First-principles data

formula	symmetry	system	experimental value	method	result
hexagonal AuGe	P63/mmc, #194	without spin polarization	-	r2SCAN	ρ 11.41 g cm⁻³; cohesion energy 3.53 eV per atom; Fermi-level density of states 0.324 per eV per atom
BiFe2SbO6	Cm	-	-	r2SCAN+U	ρ 6.63 g cm⁻³; energy relative to competing phases 51 meV/atom
triclinic NO2	P-1, #2	-	NO2 (solid, Im-3): density = 1.979 g/cm³ (78 K)	rev-vdW-DF2	ρ 2.07 g cm⁻³; energy relative to competing phases 116 meV/atom
monoclinic ZrTiVO6	P21/c, #14	-	-	r2SCAN+U	ρ 4.61 g cm⁻³; energy relative to competing phases 22 meV/atom
B3 BeTe	-	-	density = 5.1 g/cm³ (zincblende), cohesive energy = 661 kJ/mol (heats of formation)	r2SCAN	ρ 5.01 g cm⁻³; energy relative to competing phases -465 meV/atom; cohesion energy 3.50 eV per atom
C54-TiSi2	-	-	density = 4.15 g/cm³ (orthorhombic, theoretical density)	r2SCAN	ρ 4.11 g cm⁻³; energy relative to competing phases 25 meV/atom; Fermi-level density of states 0.35 per eV per atom
LiSn2As2	R3m	-	-	rev-vdW-DF2	ρ 5.09 g cm⁻³; energy relative to competing phases 37 meV/atom; Fermi-level density of states 0.34 per eV per atom
trigonal NaReSiO6	P312, #149	-	-	r2SCAN	ρ 5.25 g cm⁻³; energy relative to competing phases 240 meV/atom; cohesion energy 5.46 eV per atom
monoclinic Cs4WS5	P21, #4	-	-	r2SCAN	ρ 3.50 g cm⁻³; energy relative to competing phases 40 meV/atom; cohesion energy 3.73 eV per atom
rhombohedral HfSnSe3	R3m, #160	-	-	rev-vdW-DF2	ρ 6.64 g cm⁻³; energy relative to competing phases 52 meV/atom
B-phase VO2	-	-	density = 4.05 g/cm³ (VO2(B))	r2SCAN+U	ρ 4.03 g cm⁻³; energy relative to competing phases 8 meV/atom; Fermi-level density of states 0.25 per eV per atom
LaBiSnS5	Pmc21	-	-	r2SCAN+rVV10	ρ 5.86 g cm⁻³; energy relative to competing phases 50 meV/atom; cohesion energy 4.31 eV per atom